Simulation summary

crystal, case, method, remark, result
amorphous La2Si2O7, one H2O molecule, r2SCAN+rVV10, "not checked against measurements; a learned potential made the glass; for the intact gas, which may also react with the glass; in some cells counted from a lower form of the glass, or a lower site may be missing, or the energy may include a settling of the glass", "ΔE_sol (free gas → lowest-energy site, negative if exothermic, median over 5 cells) -1.07 eV; dissolution energy at the most favorable site including zero-point energy (referenced to the free gas, negative for binding, median across 5 cells) -0.97 eV"
"a-SiO2 (1 OH per 6 Si, Si36O75H6 supercell)", one Cl2 molecule, rev-vdW-DF2 on r2SCAN+rVV10 geometries, not checked against measurements; the glass is a bond-switching model, "ΔE_sol (free gas → lowest-energy site, negative if exothermic, median over 5 cells) -0.49 eV"
amorphous-phase TiSi2O6, one Xe atom, rev-vdW-DF2 on r2SCAN+rVV10 geometries, not checked against measurements; a learned potential made the glass; in some cells counted from a lower form of the glass, "ΔE_sol (free gas → lowest-energy site, negative if exothermic, median over 5 cells) -0.14 eV"
amorphous-phase As2Se3, one CH4 molecule, r2SCAN on r2SCAN+rVV10 geometries, not checked against measurements; a learned potential made the glass, "ΔE_sol (free gas → lowest-energy site, negative if exothermic, median over 5 cells) 0.17 eV"